Calculated properties

r²SCAN+SOC gives Pb substituting for Zr in Sc2ZrN3 [P-3m1] (1 in 4) an average DOS within approximately ±0.4 eV of the Fermi level of 0.184 states/eV per atom.
DFT (PBEsol) gives Si substituting for Ge in Ni9Ge2As [P4/mmm] (1 in 8) (remark: doubtful: the average over energy may be far from the value at the Fermi level itself, and can even change the other way) an average DOS within approximately ±0.4 eV of the Fermi level of 0.643 states/eV per atom.
r²SCAN+SOC predicts that a 2D sheet of MoReS6Se2W2 has an average DOS within approximately ±0.4 eV of the Fermi level of 0.278 states/eV per atom.
r²SCAN+SOC predicts that neutral C at an interstitial site (C_{i}) in Bi3Ca9N2 [P-3m1] (simulation box of 28 atoms) has an average DOS within approximately ±0.4 eV of the Fermi level of 0.079 states/eV per atom.
hybrid DFT (HSE06) predicts that FLaPRh [P4/nmm] has an average DOS within approximately ±0.4 eV of the Fermi level of 0.268 states/eV per atom.
hybrid DFT (HSE06) predicts that IrNiY2 [P4/mmm] has an average DOS within approximately ±0.4 eV of the Fermi level of 0.426 states/eV per atom.
DFT (r2SCAN) predicts that a neutral Ta-on-Mo antisite (next to 8 Mo) in Ta3Mo5 [P4/mmm] (32-atom cell) has an average DOS within approximately ±0.4 eV of the Fermi level of 0.580 states/eV per atom.
r²SCAN+SOC gives TaV2W3 [P4/mmm] an average DOS within approximately ±0.4 eV of the Fermi level of 0.829 states/eV per atom.
DFT (LDA) gives Au4Ba3Cd4 [Immm] an average DOS within approximately ±0.4 eV of the Fermi level of 0.489 states/eV per atom.
optB86b-vdW gives Ag2MoPd5 [I4/mmm] an average DOS within approximately ±0.4 eV of the Fermi level of 0.759 states/eV per atom.
DFT (PBEsol) gives Zn substituting for Co (next to 11 Co and 1 Cr) in CrCo8 [I4/mmm] (1 in 24) (remark: doubtful) an average DOS within approximately ±0.4 eV of the Fermi level of 1.213 states/eV per atom, a spin polarization near the Fermi level of -44.62 %, a total magnetic moment per cell of 24.11 Bohr magnetons and a largest atomic spin magnetic moment of 1.582 Bohr magnetons.
r²SCAN+SOC gives a Sb atom occupying a Te lattice site (SbTe) in HfSe3TeTi [P3m1] (1 out of 4) an average DOS within approximately ±0.4 eV of the Fermi level of 0.367 states/eV per atom.
hybrid DFT (HSE06) predicts that YSi2 [P6/mmm] has an average DOS within approximately ±0.4 eV of the Fermi level of 0.440 states/eV per atom.
MS1 gives F6MoV [P4/mmm] an average DOS within approximately ±0.4 eV of the Fermi level of 0.429 states/eV per atom, a spin polarization near the Fermi level of 100 % and a largest atomic spin magnetic moment of 2.361 Bohr magnetons.
hybrid DFT (HSE06) predicts that an Au atom occupying a Fe lattice site (AuFe) in thiospinel FeLu2S4 (1 out of 4) has an average DOS within approximately ±0.4 eV of the Fermi level of 0.009 states/eV per atom, a total magnetic moment per cell of 13 Bohr magnetons and a largest atomic spin magnetic moment of 3.973 Bohr magnetons.
DFT (r2SCAN) predicts that Mo substituting for Sc in LaSc2O4 [I41/amd] (1 in 8) has an average DOS within approximately ±0.4 eV of the Fermi level of 0.082 states/eV per atom, a spin polarization near the Fermi level of -67.48 % and a total magnetic moment per cell of 1 Bohr magnetons.
optB86b-vdW gives CoCu2Ni [P3m1] an average DOS within approximately ±0.4 eV of the Fermi level of 0.767 states/eV per atom, a spin polarization near the Fermi level of -34.12 % and a largest atomic spin magnetic moment of 1.618 Bohr magnetons.
DFT (PBEsol) predicts that NTaTi3 [Pm-3m] has an average DOS within approximately ±0.4 eV of the Fermi level of 0.648 states/eV per atom.
DFT (PBEsol) gives a neutral Zr monovacancy (VZr) in Pd3Zr [Pm-3m] (simulation box of 32 atoms) (remark: doubtful: the average over energy may be far from the value at the Fermi level itself, and can even change the other way) an average DOS within approximately ±0.4 eV of the Fermi level of 0.279 states/eV per atom.
DFT (r2SCAN) gives a Fe atom occupying a Co lattice site (FeCo) in CoNbRu5Ta [P4/mmm] (1 out of 4) an average DOS within approximately ±0.4 eV of the Fermi level of 0.953 states/eV per atom, a spin polarization near the Fermi level of -12.27 % and a largest atomic spin magnetic moment of 3.036 Bohr magnetons.
hybrid DFT (HSE06) predicts that a Lu atom occupying a Ta lattice site (LuTa) in MoNTa [P4/nmm] (1 out of 8) has an average DOS within approximately ±0.4 eV of the Fermi level of 0.192 states/eV per atom.
BEEF-vdW gives a La atom occupying a Sr lattice site (LaSr) in Ga2SrYZn2 [C2/m] (1 out of 4) an average DOS within approximately ±0.4 eV of the Fermi level of 0.441 states/eV per atom.
r²SCAN+D3(BJ) gives Se substituting for S (site 2 of 3) in HfSnS3Te [P3m1] (1 in 12) (remark: doubtful) an average DOS within approximately ±0.4 eV of the Fermi level of 0.223 states/eV per atom.
r²SCAN+SOC gives a neutral Pt monovacancy (VPt) in Ga8PtY2 [P4/mmm] (simulation box of 44 atoms) an average DOS within approximately ±0.4 eV of the Fermi level of 0.340 states/eV per atom.